Computed values

We ran r2SCAN on a neutral O vacancy (next to 1 Cu and 2 Si) in CuGaSi2O6 [R3] (40-atom cell) and found that its mean outward NN displacement Δr around the defect is -0.267 Å and its maximum atomic displacement in the host lattice is 0.870 Å.
We ran HISS on the (11-20) surface of HfTi2MoN4 [P-3m1] (5.9 Å film) and found that its calculated band gap E$_g$ is 0.00 eV.